Calculated properties

Compound, Space group, System, Method, Remark, Result
Al31Bi, Pm-3m, dilute Bi solute, r2SCAN, -, heat of solution of the dopant 2.13 eV; heat of solution of the dopant at saturation 2.14 eV; change of volume by one atom of the dopant 19.1 Å³; binding energy of the dopant with a vacancy 0.52 eV
double perovskite Ca₂CrSbO₆, -, -, r2SCAN+U, -, density 5.06 g/cm³; energy above competing phases -12 meV/atom
ilmenite-type zinc metatitanate(011̄2) surface, R3̄, on: cation, r2SCAN, with the H2O split, adsorption energy of H2O on a metal or metalloid ion -1.38 eV; adsorption energy of CO on a metal or metalloid ion less that of H2O 0.91 eV
Ti₅Sn₄, P6₃/mcm, -, r2SCAN, -, shear modulus 69 GPa; Young's modulus 171 GPa